Calculated properties

[r2SCAN+U] Sr2MnO3(OH) (P2_1): E_form = -2.47 eV/atom
[r²SCAN] BaLaMnFeO6 (P4/nmm): calculated direct band gap = 1.53 eV
[r²SCAN] ScHf3Ni2Si4 (Cm): density ρ = 8.65 g/cm^3, cohesive energy of the solid = 6.02 eV/atom, N(EF) = 0.328 per eV per atom
[r²SCAN] Ba9Pd (P2_1/m): max. atomic moment = 0.15 μ_B, saturation magnetization = 0.00 T, magnitude of the spin polarization at the Fermi level = 1 %, FM stabilisation energy against the most favourable competing order = 130 meV per magnetic atom